Calculated properties

## β-Si3N4(0001) terminated with 6.0 NH2 and 6.0 NH groups per nm², reaction N-H* + B(NMe2)3 → N-B(NMe2)2* + HNMe2 (first ligand exchange), A_cell = 1.50 nm²
r²SCAN+rVV10 results
remark: charges from the smooth valence density
net charge on the reacting H atom from Bader analysis of the transition state: 0.48 e
net charge on the reacting B atom from Bader analysis of the transition state: 2.24 e

## AlN(10-10), clean surface, band of the C-H stretch of CH3 bonded to N (the highest in wavenumber of 6 such; one mode per cell) at the reacting site after the step Hf(NMe2)4 → Hf(NMe2)3* + NMe2*, 0.9 nm² per periodic cell
HSE06-D3(BJ) results
remark: not checked against measurements; this method's intensities are noisy here, and weak ones by twofold or more; the product may have lower forms
IR intensity per cell with the field normal to the surface: 0.6 km/mol

## Ge(100)(2×1) with two H atoms per dimer (one on each Ge), etch step (*Ge)2(*GeH)GeF + HF(g) → (*Ge)2GeF2 + *GeH2 (HF breaking the Ge-Ge dimer bond), A_cell = 1.28 nm²
r²SCAN+rVV10 results
remark: this method missed its lab check on barriers
E_act (adsorbed reactants → TS): 1.47 eV

## amorphous In-Ga-Zn oxide (In:Ga:Zn = 1:3:2), defect-free
DFT-r2SCAN results
remark: such values missed their lab check, which had only other elements; a learned potential made the glass
mean ¹¹⁵In NQCC magnitude (C_Q, average of 8 quenched configurations): 208 MHz
lowest per-sample mean magnitude of the ¹¹⁵In nuclear quadrupole coupling constant C_Q across 8 quenched samples: 176 MHz
mean absolute ¹¹⁵In quadrupolar coupling constant C_Q (maximum of 8 quenched samples): 251 MHz
1σ spread of the average magnitude of the ¹¹⁵In nuclear quadrupole coupling constant (C_Q) over 8 quenched structures: 21 MHz

## In-Ga-O in the amorphous phase (In:Ga at. ratio 1:1), In atom (with a share of the trapped electrons; neighbours O at 2.08, 2.11 and 2.27 Å; nearest metal Ga at 2.65 Å; 1.47 Å from the defect) at an O vacancy with one H 3.3 Å away (charge -1; as H on metal; the missing O was bonded to 1 In and 2 Ga; the metals nearest to the vacant site are In at 1.5 Å, Ga at 1.7 Å, Ga at 2.7 Å, Ga at 3.5 Å and In at 3.7 Å)
DFT-r2SCAN results
remark: such values missed their lab check, which had only other elements; a learned potential made the glass; metals trap two of the electrons, and in HSE06 such forms are almost never as stable as charge +1
¹¹⁵In NMR quadrupolar coupling parameter C_Q: -421 MHz
EFG tensor asymmetry: 0.85

## gas-phase dissociation SbMe2Ph → SbMe2 + Ph
B2GP-PLYP-D3(BJ)//ωB97X-D3(BJ) results
remark: not checked against measurements
BDE(0 K): 3.02 eV

## LiF(100), ligand transfer F* + B(NMe2)3 → NMe2* + BF(NMe2)2, which hands NMe2 to a top Li atom (originally bonded to 5 F), 1.18 nm² cell
r²SCAN+rVV10 results
remark: the saddle may be that of another motion
ZPE correction to the activation energy from the adsorbed state: -0.02 eV
ZPVE correction to the saddle-point energy relative to isolated reactants: -0.02 eV

## copper (Fm-3m), pair of Ta atoms, each substituting for Cu,, separated by 2.68 Å, their lattice sites by 2.53 Å, 4 host atoms adjacent to both, 108-site supercell
RPBE on rescaled r²SCAN geometries results
remark: the same calculation in r2SCAN missed its lab check on indium's pairs in Cu and Ag; the interaction reaches far, so further shells and periodic images may matter
E_bind (> 0 attractive, < 0 repulsive): 0.301 eV

## α-Al2O3 (R-3c), Mo on Al's site, charge +2, spin 1/2, about C1 symmetry, nucleus: Al with 6 O at 1.85 to 1.98 Å, 3.57 Å from the atom with the most spin
r²SCAN on HSE06 geometries results
remark: the isotropic part lacks core polarization
a_iso(²⁷Al): 8.96 MHz
²⁷Al dipolar hyperfine coupling b (A∥ = a_iso + 2b): 1.06 MHz

## dinickel silicide (Pnma), lithium substitutional on nickel, lowest-energy inequivalent site
DFT-r2SCAN results
remark: not checked against measurements
defect formation energy of dissolved Li, chemical potentials fixed by bulk Li and bulk Ni: 0.36 eV

## wet-etch step in which HF, with H3O⁺ present, breaks the Si-Si bond of SiH2-Si on an edge of a ten-atom silicon cluster terminated by H (cluster model of the (100) Si face), in aqueous solution, direct mechanism with no adduct intermediate, 3 additional explicit waters, preformed etchant complex at 1 mol/L
B3LYP-D4/C-PCM results
remark: this method missed its lab check
Gibbs free energy rise ΔG (25 °C, between the two barrier-defining points of ωB97M-V): 154.9 kJ/mol

## a-In–Ga–Zn–O with cation ratio In:Ga:Zn = 3:1:1, O atom (bonded to 1 In, 1 Ga and 1 Zn; 3.59 Å from the defect) at an O vacancy with one H 2.7 Å away (charge -1; as H on metal; the missing O was bonded to 4 In; the metals nearest to the vacant site are In at 1.9 Å, In at 2.3 Å, In at 2.6 Å, In at 2.7 Å and In at 2.8 Å)
DFT-r2SCAN results
remark: not checked against measurements; a learned potential made the glass; it may ionize in a larger cell; metals trap two of the electrons, and in HSE06 such forms are almost never as stable as charge +1; without the cell's charged background, about 0.2 eV higher per unit of positive charge; with the core hole its sign may differ
initial-state oxygen 1s core-electron binding energy minus its mean value in the film without defects: -0.21 eV
O 1s binding energy shift in the initial-state approximation, relative to the same atom without the defect: -0.38 eV

## sinoite (disilicon dinitride oxide), pair made of a nitrogen antisite on the oxygen site and a boron substitutional on silicon, charge +1, spin 1/2, about C1 symmetry, nucleus: Si with 1 O at 1.60 Å and 3 N at 1.70 to 1.81 Å, 2.68 Å from the atom with the most spin
DFT-HSE06 results
remark: the isotropic part lacks core polarization
weakest principal silicon-29 hyperfine coupling: -42.3 MHz
intermediate-magnitude principal value of the ²⁹Si hyperfine tensor: -42.7 MHz
silicon-29 hyperfine interaction along the principal axis of strongest coupling: -55.9 MHz

## 4H-SiC (P63mc) with O on 1.56% of the Si sites (7.6×10²⁰ cm⁻³), periodic array of neutral dopants, site beside 4 C (hexagonal), at the undoped r2SCAN lattice, site symmetry m, no spin-orbit coupling
TASK on r²SCAN geometries results
remark: not checked against measurements; another form is close in energy, and other methods may prefer it
change in VBM energy due to doping, with the host atom cores as reference: 0.053 eV
spectral weight retained by the valence band edge: 85 %
O character of the VBM: 5.4 %
valence band edge spin splitting (minority minus majority): 0.043 eV
CBM shift upon doping, with host-core alignment: 0.054 eV
retained spectral weight at the conduction band minimum (CBM): 84 %

## reaction Co(tmeda)Cl2* → Co(CH3N(CH3)CH2CHN(CH3)CH3)Cl2* + H* on Si-terminated CoSi2(111) precovered with 6.1 Co per nm², 1.49 nm² cell, tmeda: tetramethylethylenediamine
RPBE//rev-vdW-DF2 results
remark: the barrier may be too high, as the path starts above the reactants' lowest state
ETS − E(gas-phase reactant): 1.20 eV

## MoI4(ads) → MoI3(ads) + I(ads) on Si-terminated tetragonal MoSi2(112), CH3-precovered at 6.5 nm⁻², slab cell with a surface area of 1.24 nm²
RPBE//rev-vdW-DF2 results
remark: the layer has a lower arrangement that the search missed; the barrier may be far too high, as the path may not begin at the reactant's lowest pose; the surface itself rearranges; the layer rearranges into a higher form than its reference, and a lower one may exist; close to its periodic image, so may depend on the cell's size; may include a further rebuilding of the surface; getting through the layer probably has a higher barrier
ETS − E(gas-phase reactant): 3.76 eV

## RhCl(PF3)2 adsorbed on Rh(211) precovered with 5.6 Al per nm², 1.78 nm² cell
RPBE//rev-vdW-DF2 results
remark: the same calculation in rev-vdW-DF2 missed its lab check on clean surfaces; an adsorbed state may be short-lived; it may split as it lands; a bond is so stretched that an adsorbate may be little more than its pieces; the clean surface was searched harder than the layer
ΔΔE_ads vs. clean surface (positive = weaker binding): 0.05 eV

## gas-phase ligand exchange between ZrHF3 and SiH4 to form ZrH2F2 and SiH3F
transition-state theory with Eckart tunneling on ωB97M-V//ωB97X-D3(BJ) results
remark: not checked against measurements
log10 of the reaction efficiency k/k_coll at 100 °C in the high-pressure limit: -17.9
log10 of the reaction efficiency k/k_coll at 200 °C in the high-pressure limit: -15.0
log10 of the reaction efficiency k/k_coll at 300 °C in the high-pressure limit: -13.1
log10 of the reaction efficiency k/k_coll at 400 °C in the high-pressure limit: -11.7

## aqueous conversion of [In(CH2N5)2(OH)(H2O)3] (distorted octahedral, singlet, ligand bound by 2 ring N) to [In(CH2N5)(CH3N5)(OH)2(H2O)] (trigonal bipyramidal, singlet, ligand bound by 2 ring N, protonated at ring N), balanced by liquid water; ligand, in any protonation state: 5-aminotetrazolate
PBE0-D3(BJ)/SMD//B3LYP-D4 with no outer waters results
remark: not checked against measurements
ΔG°(25 °C): -4.5 kJ/mol

## the product complex of the gas-phase ligand exchange HfCl4 + GeH4 → HfHCl3 + GeH3Cl, singlet
r²SCAN-D4//ωB97X-D3(BJ) results
remark: not checked against measurements
relative enthalpy ΔH at 298 K (isolated reactants taken as zero): 110.2 kJ/mol

## adsorbed titanium cluster of 6 atoms on clean monoclinic HfO2(-111), unreacted with the surface
rev-vdW-DF2 results
remark: the same calculation in r2SCAN+rVV10 missed its lab check; rests on an intact structure that is metastable against reacting with the surface; the flat form isn't level
E(heaped or upright) − E(flat-lying): -1.02 eV

## (Si, C)-codoped rock-salt Al0.75Sc0.25N with 8.33% of the cations replaced by Si and 8.33% of the anions by C, cell and ions relaxed to zero stress, single Al32Sc12Si4C4N44 SQS cell
HSE06 on r²SCAN+rVV10 geometries results
remark: the same calculation in r2SCAN+rVV10 missed its lab check
relative energy (wurtzite phase = 0): 261.6 meV per formula unit

## Ge4Se3S (P-1), interstitial Pd, an ordered alloy
r²SCAN+rVV10 with HSE06 band edges results
remark: a lower state may be missing; less sure for a partly filled d or f shell; a charge may not be stable
(+2/0) thermodynamic transition level above the valence band edge: 0.22 eV
(+2/0) thermodynamic transition level below the conduction band edge: 1.23 eV

## initially bare diamond(100), with symmetric dimers (2×1), after adsorbing 15.8 HF per nm², 1.01 nm² cell
r²SCAN+rVV10 results
remark: r2SCAN+rVV10's magnetism here may be an artefact
avg. Bader partial charge, added H on 1 F: 0.76 e
average H–F distance for added H with 1 bonded F neighbours: 0.958 Å

## Cl on O's site in amorphous In-Ga oxide (In:Ga = 3:1)
DFT-r2SCAN results
remark: a learned potential made the glass; not checked against measurements; a lower hop is often missed; one hop doesn't show how mobile it is
site-to-site standard deviation of the lowest single-hop migration barrier of Cl in charge state +1: 0.51 eV

## zinc-blende AlP (F-43m), vanadium (V, which isn't a vacancy) on Al's site
DD-RSH-CAM results
remark: this method missed its lab check
most positive stable charge: 0.00 e
minimum stable charge state: -1 e

## Al(C2H5)3* → Al(C2H5)2* + C2H5* over RhAl(110) terminated by Al and Rh, Cl precoverage 5.9 nm⁻², slab cell with a surface area of 1.01 nm²
rev-vdW-DF2 results
remark: this method missed its lab check on clean surfaces' barriers; the layer rearranges into a higher form than its reference, and a lower one may exist; it may split as it lands; the saddle has no imaginary mode on a rigid slab
activation energy (Ea) relative to the adsorbed reactant state: 0.38 eV

## formation of [Al(C8H4O4)(H2O)4]⁺ from [Al(H2O)6]³⁺ and C8H4O4²⁻ in aqueous solution with release of 2 H2O, ligand, in any protonation state: phthalate
r²SCAN-D4/SMD//B3LYP-D4 with no outer waters results
remark: the same calculation in ωB97M-V/SMD missed its lab check; the method's mean absolute error on like measurements is 10.1 log units
log₁₀ K_bind (25 °C): 20.7

## adsorbed CO on clean GaSb(110), coverage 0.63 × 10¹⁴ cm⁻², molecular state
RPBE-D3//r²SCAN+rVV10 results
remark: the same calculation in r2SCAN+rVV10 missed its lab check
adsorbate binding energy Eb (more negative = stronger binding): -0.31 eV

## Ag solute at the Σ5 (310)[001] STGB in bcc W, substitutional at W site, 1.26 solute atoms/nm²
r²SCAN + Landauer transport results
remark: this method missed its lab check on pure metals' clean boundaries; may not be converged
segregation-induced change in GB specific resistance: 0.24 fΩ m²
areal resistance: 1.38 fΩ m²
average reflection probability R: 54.5 %
Landauer G/A: 0.3956 ×10¹⁵ S/m²

## zinc-blende GaAs (F-43m), Si on Ga's site next to a vacancy of As, in its lowest form at each charge
DFT-r2SCAN results
relaxation volume in charge state 0: -16.9 Å^3
lower bound over defect orientations of the formation energy change per unit tensile biaxial strain in the (001) plane, defect charge 0: 42 meV/%
maximum dE_f/dε over defect orientations for biaxial tensile strain in the (001) plane, charge state 0: 178 meV/%
rate of change of the formation energy with uniaxial-stress tensile strain along [110], q = 0, lowest value over orientations: -6 meV/%
strain derivative of the defect formation energy for uniaxial stress along [110] (tensile strain positive), charge state 0, maximum over defect orientations: 160 meV/%

## single Pb adatom on freestanding 1H-MoS2 monolayer with a vertical O_S + O_S substitutional pair
rev-vdW-DF2 on r²SCAN+rVV10 geometries results
remark: the same calculation in r2SCAN+rVV10 missed its lab check
binding strength at the deepest site, measured from the isolated atom (positive if bound): 1.36 eV
ΔETS for atom permeation, referenced to the gas-phase atom: 5.53 eV
energy of the lowest-energy site referenced to the adatom on the pristine sheet: -0.20 eV
energy at the top of the pass-through path measured from the adatom state on the pristine monolayer: 6.69 eV